| compound | symmetry | case | functional | remark | result |
|---|---|---|---|---|---|
| orthorhombic Ni3 Sr2 (100) surface | No. 71 | 4.2 Å thick film | MGGAC | - | density of states within about 0.2 eV of the Fermi energy 1.374 states/eV per atom |
| Mo2P3As | Cm | (010) surface, 9.4 Å film | PBEsol | - | density of states within about 0.2 eV of the Fermi energy 0.659 states/eV per atom |
| ZrTi5 | P-62m | (10-10) surface, 13.3 Å film | r²SCAN | - | density of states within about 0.2 eV of the Fermi energy 1.156 states/eV per atom |
| Mg6Pt5Ag | - | (001) film, about 14 Å thick ({101} on the underlying tetragonal axes), with Zn for the outermost Mg | HISS | - | density of states within about 0.2 eV of the Fermi energy 0.232 states/eV per atom |
| In2 Pd1 Sr2 | - | (001)-oriented slab, approximately 11 Å thick, indexed in the ordered unit cell, with Al on the outermost In sites | PBEsol | - | density of states within about 0.2 eV of the Fermi energy 0.733 states/eV per atom |
| In5 Nb2 | - | (100)-oriented slab, thickness ~10 Å, Ga replacing the outermost In atoms | HSEsol | - | density of states within about 0.2 eV of the Fermi energy 0.524 states/eV per atom |
| monoclinic Ba1 In1 Pd1 (001) surface | No. 12 | 22.8 Å thick film | PBEsol | - | density of states within about 0.2 eV of the Fermi energy 0.666 states/eV per atom |
| rhombohedral S2 Se1 Y4 (11-20) surface | No. 166 | 9.6 Å thick film | PBEsol | - | density of states within about 0.2 eV of the Fermi energy 0.752 states/eV per atom |
| hexagonal Cu1 Fe3 Sc2 (10-10) surface | No. 194 | 8.3 Å thick film | r²SCAN+rVV10 | - | density of states within about 0.2 eV of the Fermi energy 0.871 states/eV per atom; spin polarization P close to the Fermi level -40.34 %; highest spin magnetic moment among all atomic sites 2.846 μB |
| rhombohedral Ca1 O4 Pu1 | No. 166 | - | PBEsol | doubtful | density of states within about 0.2 eV of the Fermi energy 0.855 states/eV per atom; spin polarization P close to the Fermi level 100 % |
| monoclinic Te3 Ti1 Zr1 (100) surface | No. 11 | 13.5 Å thick film | r²SCAN | - | density of states within about 0.2 eV of the Fermi energy 0.761 states/eV per atom |
| Pt2CuIn4 | R-3m | (11-20) surface, 6.4 Å film | PBEsol | - | density of states within about 0.2 eV of the Fermi energy 0.517 states/eV per atom |
| rhombohedral Fe2 Mn1 Ni2 | No. 166 | - | HSE06 | - | density of states within about 0.2 eV of the Fermi energy 0.260 states/eV per atom; spin polarization P close to the Fermi level -7.66 %; highest spin magnetic moment among all atomic sites 4.031 μB |
| SbP | P-1 | - | LDA | - | density of states within about 0.2 eV of the Fermi energy 0.189 states/eV per atom; mean Fermi speed 9.141 10⁵ m/s |
| Sc4ZrRu5 | P4/mmm | - | HISS | - | density of states within about 0.2 eV of the Fermi energy 0.420 states/eV per atom |
| FeCo5Zn2 | I4/mmm | (100) surface, 5.9 Å film | r²SCAN | - | density of states within about 0.2 eV of the Fermi energy 0.742 states/eV per atom; spin polarization P close to the Fermi level -48.59 %; highest spin magnetic moment among all atomic sites 2.988 μB |